Simulation summary

Within r2SCAN meta-GGA, the (11-20) surface of Zn3BeS4 (space group R3m) is found to have a valence band maximum below the vacuum level of 6.4 eV.

Within r2SCAN meta-GGA, CsCl-type ScMg is found to have a shear modulus of 32 GPa and an E of 79 GPa.

Within r²SCANh, ordered ZnGe0.5Si0.5P2 (space group I-4, #82) (remark: without LO-TO splitting) is found to have an ω_max(Γ) of 481 cm-1.

Within r²SCANh, Pb3Zn3WO6(PO4)2 (space group P321, #150) is found to have an electronic dielectric constant of 3.84, a minimum optical phonon frequency at q = 0 of 30 cm-1 and a highest Γ-point phonon frequency including LO–TO splitting of 1126 cm-1.

Al2Si4O10(O2) (space group P-1, #2) was studied in r²SCAN+rVV10, where its max. principal κ_L (300 K, BTE, r2SCAN) equals 30.81 W/mK and its κ_L enhancement of the isotopically pure crystal over natural abundance at 300 K in r2SCAN with van der Waals interactions equals 0.32 %.

Zr6N5 (space group C2/m, #12) was studied in r2SCAN meta-GGA, where its formation energy per atom equals -1.8 eV/atom.

Within r²SCAN with independent particles and HSE06's gap, at long wavelengths, AsTeSe2 (space group P1, #1) (gap: HSE06, wavelength: 589, thickness: 500) is found to have an index of refraction n(λ → ∞) at the independent-particle level of 2.696 and an independent-particle birefringence Δn in the long-wavelength limit of 0.460.

RbSb2Se4 (space group P-1, #2) was studied in r²SCAN+rVV10, where its formation energy per atom equals -0.6 eV/atom.

a (1 1 0)-oriented PbAl2O4 surface (space group Ama2, #40) was studied in r2SCAN meta-GGA, where its surface energy equals 1.3 J/m^2.

Y2OsC2 (space group Pnma, #62) was studied in r2SCAN meta-GGA, where its mean atomic volume equals 16 Å^3/atom.

Within r²SCAN+rVV10, FeSbTe (space group P21/c) is found to have a total magnetic moment per atom of 0.0 Bohr magnetons per atom.

Within the Boltzmann equation for a metal (on r²SCAN's electron-phonon coupling, with PBEsol's spin-orbit correction), Th2Cu2Sn (space group P4/mbm, #127) (spin-orbit: if heavy) is found to have a resistivity due to phonon scattering at 300 K, calculated with the r2SCAN functional and any correction for spin-orbit interaction of 53.19 μΩ cm, an electrical resistivity due to phonon scattering at 300 K along the least resistive direction of 46.76 μΩ cm, a ratio of the resistivity along the least conductive direction to that along the most conductive of 1.57, an electron mean free path λ at 300 K (r2SCAN, with any SOC correction) of 4.3 nm, a Drude momentum relaxation time of electrons at 300 K in r2SCAN, with any spin-orbit coupling correction included of 8.8 fs and a r2SCAN square-wire resistivity ρ (w = 8 nm, T = 300 K, any SOC correction included) of 73.3 μΩ cm.

a (1 0 0)-oriented Sc5Si2S2 surface (space group Cmce, #64) was studied in r2SCAN meta-GGA, where its work function φ equals 3.4 eV.

LiTaTeO6 (space group R3, #146) was studied in r2SCAN meta-GGA, where its shear modulus equals 109 GPa and its E equals 253 GPa.

GeSi2S6 (space group C2/c, #15) was studied in AMSET without the carriers' screening of phonons (r²SCAN's bands fitted to HSE06's, with spin-orbit coupling), where its μ_p at 600 K from AMSET equals 4 cm²/(V s), its maximum p-type power factor at 600 K from AMSET equals 3.1 μW/(cm K²), its p-type Seebeck coefficient S (10¹⁹ cm⁻³, 600 K, AMSET) equals 437 μV/K, its p-type zT_max at 600 K for an assumed κ_lat equals 0.17, its hole drift mobility along the second-best axis at T = 600 K from AMSET equals 5 cm²/(V s) and its Fröhlich scattering rate for holes in the pristine material at 600 K equals 249.6 per ps.

a (0 0 1)-oriented LaTe2 surface (space group Pma2, #28) was studied in r²SCAN+rVV10, where its surface energy equals 0.5 J/m^2.

LaNiZn11 (space group C2/m, #12) was studied in r2SCAN meta-GGA, where its ρ(300 K) equals 25 μΩ cm.

Within r2SCAN meta-GGA, Y3Ge5 (space group P-62c) is found to have a mean atomic volume of 22 Å^3/atom.

YMg4Pd (space group Pmma) was studied in r2SCAN meta-GGA, where its mean atomic volume equals 22 Å^3/atom.

MgCrB4 (space group Pbam) (no spin) was studied in r2SCAN meta-GGA, where its mean atomic volume equals 9 Å^3/atom.

CdSiN2 (space group Pna21, #33) was studied in HSE06 hybrid DFT, where its theoretical minimum direct band gap equals 3.35 eV and its theoretical band gap with SOC equals 2.80 eV.

Within r²SCAN+rVV10, AgAl3As2Te2 (space group C2) is found to have a shear modulus of 27 GPa and an E of 71 GPa.

Within strained cells' stresses (r²SCAN), cotunnite-type SrH2 is found to have a P-wave modulus (AMSET input) of 75 GPa.

Within AMSET without the carriers' screening of phonons (r²SCAN's bands fitted to HSE06's, with spin-orbit coupling), Na2ZnO2 (space group P21/c, #14) is found to have an electron mobility at 600 K (AMSET) of 17 cm²/(V s), an AMSET power factor at 600 K and optimal electron doping of 1.6 μW/(cm K²), a Seebeck coefficient calculated with AMSET at 600 K and an electron concentration of 10¹⁹ cm⁻³ of -233 μV/K, a zT_max (n-type, 600 K, assumed κ_lat) of 0.09, a μ_e (AMSET, 600 K, second-best axis) of 17 cm²/(V s) and an inverse electron lifetime due to polar phonons in the impurity-free crystal at 600 K of 289.0 per ps.

ScZrSn (space group P63/mmc, #194) was studied in r²SCAN, from the Fermi surface, where its average plasma frequency equals 3.40 eV.

Ga5As3Te3 (space group Pmm2, #25) was studied in a learned potential, harmonic, on a structure that the potential relaxed and DFT didn't, where its lowest Γ-point optical phonon frequency from a machine-learned potential (negative if imaginary) equals 33 cm-1, its highest zone-centre mode wavenumber from an ML force field neglecting LO/TO splitting equals 274 cm-1, its phonon ω_min over cell-doubling q (ML potential, < 0 if imaginary) equals 21 cm-1, its most negative phonon frequency (MLIP, 0 if no imaginary modes) equals 0 cm-1, its highest phonon frequency from a machine-learned interatomic potential equals 284 cm-1 and its average phonon frequency from a machine-learning interatomic potential equals 159 cm-1.

Within r2SCAN meta-GGA, CuAl5 (space group Cmcm, #63) (spin-orbit: if heavy) is found to have an α²F-weighted log-average phonon energy from r2SCAN, including any correction for SOC of 24.5 meV, a clean-limit London penetration depth (r2SCAN, with any spin-orbit correction) of 31 nm, a clean-limit coherence length (r2SCAN, with any SOC correction) of 7886 nm and a λ × mean-squared phonon energy from r2SCAN (SOC correction included, if any) of 291 meV².

Within r2SCAN meta-GGA, YTi4N6 (space group Cmcm, #63) is found to have a bulk modulus B of 238 GPa.

Within HSE06 hybrid DFT, delafossite LaCuO2 (space group R-3m, #166) is found to have a theoretical bandgap energy of 3.9 eV.

PKU-5 (Al4B6O15) was studied in HSE06 hybrid DFT, where its formation energy per atom equals -2.8 eV/atom.

Within r2SCAN meta-GGA, half-Heusler MgAuSn (space group F-43m) is found to have a total magnetic moment per atom of 0.0 Bohr magnetons per atom.

Within DFT (PBEsol), V12AuGa3 (space group Pmmm, #47) is found to have a theoretical bandgap energy of 0.0 eV.